A vanadium-for-La substitution in hexagonal lanthanum oxide (net spin 1 μB at charge +1 and 2 μB at charge 0) was studied in DFT-r2SCAN (remark: such energies were too low in their lab check), where its photon energy of vertical emission on electron capture at charge +1, if radiative equals 0.47 eV and its vertical optical ionization energy, electron to the conduction band, initial charge state 0 equals 2.89 eV.
A Tc-for-Ti substitution (Tc_Ti) in rutile titanium dioxide (net spin 0 μB at charge +3 and 1 μB at charge +2) was studied in DFT-r2SCAN (remark: depends on the cell's size; such energies were too low in their lab check), where its photon energy of vertical emission on electron capture at charge +3, if radiative equals 0.77 eV.